Crystal  Space group  Case  Method  Remark  E_form [eV]
SnPtNb₁₄  Cmmm  neutral tin-on-niobium antisite defect (SnNb) (site 5 of 6), 32 atoms per supercell, pure elements as reference  HSE  doubtful: it includes the strain energy of another functional's geometry  -0.43
NbHf₆C₄N₃  Cm  neutral nitrogen-on-carbon antisite defect (NC) (site 1 of 4), 42 atoms per supercell, pure elements as reference  HSE  doubtful: it includes the strain energy of another functional's geometry  -1.77
WNb₃Si₂C₆  P3m1  neutral carbon vacancy (VC) (site 5 of 6), 36 atoms per supercell, pure elements as reference  r²SCAN  -  1.52
YbPtSb  F-43m  neutral N interstitial, 24-atom cell, from the pure elements  HSE  doubtful: it includes the strain energy of another functional's geometry  1.83
AgPd₃Se₆  R3  neutral selenium-on-palladium antisite defect (SePd) (site 2 of 3), 40 atoms per supercell, pure elements as reference  vdW-DF-C09  doubtful: it includes the strain energy of another functional's geometry  1.62
Cu₃AgSr₂As₄  P-4m2  neutral copper vacancy (VCu) (4-fold site), 30 atoms per supercell, pure elements as reference  r²SCAN  -  0.40
Zn₃CdMg₂O₆  Pm  neutral magnesium vacancy (VMg) (site 1 of 2), 24 atoms per supercell, pure elements as reference  r2SCAN+D3(BJ)-ATM  -  8.89
Ga₂Ag₃Ca  P6/mmm  neutral nitrogen interstitial (Nᵢ), 36 atoms per supercell, pure elements as reference  optB88-vdW  doubtful: it includes the strain energy of another functional's geometry  0.28
ZnMnLa₂N  P4/mmm  neutral zinc-on-lanthanum antisite defect (ZnLa), 30 atoms per supercell, pure elements as reference  HSE  doubtful: it includes the strain energy of another functional's geometry  2.50
InGa6Sb7  P1  neutral Sb interstitial, 28-atom cell, from the pure elements  DFT-LDA  doubtful: it includes the strain energy of another functional's geometry  2.50
V₅Ba₂O₉  P4/mmm  neutral barium vacancy (Vac_Ba), 32 atoms per supercell, pure elements as reference  r²SCAN  -  5.66
ZnTi₄Ge₇  I-4m2  neutral zinc vacancy (VZn), 48 atoms per supercell, pure elements as reference  r²SCAN  -  1.29
RuMoWV  F-43m  neutral molybdenum vacancy (Vac_Mo), 32 atoms per supercell, pure elements as reference  mBEEF  doubtful: it includes the strain energy of another functional's geometry  2.52
Y₆AsSe₅  C2/m  neutral oxygen interstitial (Oᵢ), 36 atoms per supercell, pure elements as reference  MACE-MPA-0 (machine-learned potential)  -  -4.05
PbLi₂F₆  R3  neutral lithium self-interstitial (Liᵢ), 36 atoms per supercell, pure elements as reference  HSE  -  -3.70
Pd₁₂Ti₃Y  P4/mmm  neutral boron interstitial (Bᵢ), 32 atoms per supercell, pure elements as reference  TM  doubtful: it includes the strain energy of another functional's geometry  0.59